{"compound": "TiIn3N4", "space_group": "Pm-3m", "method": "LDA", "E_f [eV atom⁻¹]": -0.29}
{"compound": "LaAu", "space_group": "Cmcm", "method": "PBEsol", "E_f [eV atom⁻¹]": -0.79}
{"compound": "Sr4TeO3", "space_group": "Pm-3m", "method": "rSCAN", "remark": "doubtful: it includes the strain energy of another functional's geometry", "E_f [eV atom⁻¹]": -2.13}
{"compound": "MgCd2Te3", "space_group": "P3m1", "method": "SCAN", "E_f [eV atom⁻¹]": -0.65}
{"compound": "B2 RhY", "space_group": "Pm-3m", "method": "PBE", "E_f [eV atom⁻¹]": -0.86, "expt.": "formation enthalpy = -152 kJ/mol (298 K, high temperature calorimetry)"}
{"compound": "PbSiGe2", "space_group": "P-4m2", "method": "PET-OMAD-S (machine-learned potential)", "E_f [eV atom⁻¹]": 0.21}
{"compound": "TiTaC2", "space_group": "P4/mmm", "method": "LDA", "remark": "doubtful: it includes the strain energy of another functional's geometry", "E_f [eV atom⁻¹]": -0.85}
{"compound": "Ti2NbCN2", "space_group": "I4mm", "method": "LDA", "remark": "doubtful: it includes the strain energy of another functional's geometry", "E_f [eV atom⁻¹]": -1.59}
{"compound": "Heusler ScPd2In", "space_group": "Fm-3m", "method": "PBEsol", "E_f [eV atom⁻¹]": -0.85}
{"compound": "ordered VTa0.5Nb0.5C2", "space_group": "P4/mmm", "method": "MACE-MPA-0 (machine-learned potential)", "E_f [eV atom⁻¹]": -0.50}
{"compound": "L12 ZnPt3", "space_group": "Pm-3m", "method": "optB88-vdW", "E_f [eV atom⁻¹]": -0.31}
{"compound": "W3Ag", "space_group": "Pm-3m", "method": "r2SCAN", "E_f [eV atom⁻¹]": 0.59}
{"compound": "NbMoHfC", "space_group": "P-6m2", "method": "PBEsol", "E_f [eV atom⁻¹]": -0.22}
{"compound": "K4BeSb2", "space_group": "R-3m", "method": "PBEsol", "E_f [eV atom⁻¹]": -0.32}
{"compound": "rock-salt PbSe", "space_group": "Fm-3m", "method": "PBEsol", "E_f [eV atom⁻¹]": -0.54, "expt.": "formation enthalpy = -103 kJ/mol (cubic)"}
{"compound": "NbSiC", "space_group": "P4/nmm", "method": "revPBE", "E_f [eV atom⁻¹]": -0.09}